Calculated properties

Compound	Symmetry	System	experiment	Theory	Result
Ni7SbAs2	I4/mmm, No. 139	-	-	r2SCAN+rVV10	bulk modulus 182 GPa
LaGeSbO6	P312, No. 149	-	-	Boltzmann equation in r2SCAN	share of the lattice thermal conductivity that is tunnelling between modes at 300 K by the Boltzmann equation in r2SCAN 2.00 %; ratio of the best direction's lattice thermal conductivity to the worst's at 300 K by the Boltzmann equation in r2SCAN 1.33; lattice thermal conductivity in its worst direction at 300 K by the Boltzmann equation in r2SCAN 7.56 W/(m K); mean width of the phonons, as a share of their frequency, at 300 K by the Boltzmann equation in r2SCAN 1.20 %; mean lattice thermal conductivity in r2SCAN at 300 K 9.22 W/(m K)
KCuO	I4/mmm	-	KCuO (KAgO type, I-4m2): density = 3.32 g/cm³ (X-ray density)	r2SCAN+U	density 3.36 g/cm³; energy above competing phases -60 meV/atom
Li2PdO3	C2/m	-	-	DFT-HSE06	volume 9 Å³ per atom
sodium silver telluride NaAg2Te2	P-3m1, No. 164	-	-	optB86b-vdW	formation energy -0.3 eV per atom
Ce6PaO12	R-3	(0001) surface	-	DFT-r2SCAN	surface energy 0.8 J/m²
silver cadmium gallium telluride AgCd2GaTe4	I-42m, No. 121	-	-	r2SCAN+rVV10	lattice thermal conductivity along a at 300 K by the Boltzmann equation in r2SCAN 2.02 W/(m K); lattice thermal conductivity along b at 300 K by the Boltzmann equation in r2SCAN 2.02 W/(m K); lattice thermal conductivity along c at 300 K by the Boltzmann equation in r2SCAN 2.08 W/(m K); free path beyond which half of the heat is carried at 300 K by the Boltzmann equation in r2SCAN 76.1 nm; mean lattice thermal conductivity with one isotope of each element at 300 K by the Boltzmann equation in r2SCAN 2.05 W/(m K); share of the heat-carrying phonons' scattering that is by four-phonon collisions at 300 K by the Boltzmann equation in r2SCAN 27.1 %
yttrium gold telluride Y5AuTe4	I4/m, No. 87	(100) facet	-	r2SCAN+rVV10	surface energy 0.9 J/m²
Sr2LaNbO6	P21/c	-	-	DFT-r2SCAN	density 5.55 g/cm³; energy above competing phases 16 meV/atom; cohesive energy 6.39 eV/atom
BaPd2SnAs	P21/m	-	-	DFT-r2SCAN	net magnetic moment 0.0 μB per atom
FeSbO4	Cmmm	-	-	r2SCAN+U, with HSE06's ε∞	static dielectric constant 15
iron silicide Fe13Si2	P-1, No. 2	(10-1) facet	-	DFT-r2SCAN	surface energy 2.5 J/m²
Li4FeSbO6	C2, No. 5	-	-	r2SCAN+U, with PBEsol+U's ε∞	highest vibration at Γ, with the longitudinal shift 691 cm⁻¹
KCr(SO4)2	C2/m, No. 12	-	-	r2SCAN+U	volume 13 Å³ per atom
potassium gold selenide KAuSe	Cmcm, No. 63	-	-	DFT-HSE06	calculated band gap 2.8 eV
Na2Ca2TeO6	C2/m	-	-	DFT-r2SCAN	density 3.65 g/cm³; energy above competing phases 54 meV/atom; cohesive energy 4.53 eV/atom
ordered MgSn0.5Si0.5P2	I-4, No. 82	-	-	DFT-r2SCAN	formation energy -0.5 eV per atom
ordered Mg0.5Hg0.5Se	P-4m2, No. 115	temperature: 300	-	Boltzmann equation in PET-MAD, on a structure that the potential relaxed and DFT didn't	share of the lattice thermal conductivity that is tunnelling between modes at 300 K by the Boltzmann equation in a learned potential 6.00 %; share of the heat-carrying phonons' scattering that is by four-phonon collisions at 300 K by the Boltzmann equation in a learned potential 33.0 %; free path beyond which half of the heat is carried at 300 K by the Boltzmann equation in a learned potential 8.2 nm; lattice thermal conductivity along a at 300 K by the Boltzmann equation in a learned potential 1.67 W/(m K); lattice thermal conductivity along b at 300 K by the Boltzmann equation in a learned potential 1.67 W/(m K); lattice thermal conductivity along c at 300 K by the Boltzmann equation in a learned potential 0.95 W/(m K)
silver mercury gallium telluride AgHg2GaTe4	I-42m, No. 121	-	-	DFT-r2SCAN	volume 33 Å³ per atom
NaMgBO3	C2/c, No. 15	-	-	DFT-HSE06	calculated least direct gap 5.54 eV; density 2.94 g/cm³; energy above competing phases 3 meV/atom
Ag2ZnGeTe4 (110) surface	I-4, No. 82	-	-	r2SCAN+rVV10	surface energy 0.6 J/m²
intermetallic Sr2PdAl2	C2/c, No. 15	-	-	anisotropic Eliashberg theory in r2SCAN	superconducting temperature by anisotropic Eliashberg theory in r2SCAN, with any correction for spin-orbit coupling 0.4 K
lanthanum manganese carbide LaMnC	P4/nmm, No. 129	-	-	r2SCAN+rVV10	plasma frequency along a 3.51 eV; plasma frequency along b 3.51 eV; plasma frequency along c 2.42 eV; highest plasma frequency of any direction 3.51 eV; excess of the majority spin's squared plasma frequency over the minority's -2.3 eV²
rubidium lithium zinc oxide RbLiZn2O3	P42/mnm, No. 136	-	-	DFT-HSE06	calculated least direct gap 3.65 eV; calculated band gap with spin-orbit coupling 3.65 eV